Simulation summary

With r²SCAN, we obtain for Mn at the coincidence interface of Mo(110) with N-terminated WC-type TaN(0001) (most stable site, one solute atom per 1.05 nm², matched at 15:14 surface cells, rotated by 0.4°, TaN strained by 1.4% and -0.7%) (remark: an idealized interface, with no sites tried inside the TaN) a shortest Mn-N distance from the solute of 2.16 Å, a shortest Mn-Mo distance from the solute of 2.67 Å, a shortest Mn-Ta distance from the solute of 2.77 Å, an atoms-in-molecules (AIM) charge of the Mn solute atom of 0.78 e, a Hirshfeld-projected local moment on the Mn impurity atom of 3.67 μ_B and a Voronoi volume of the Mn solute of 14.1 Å^3.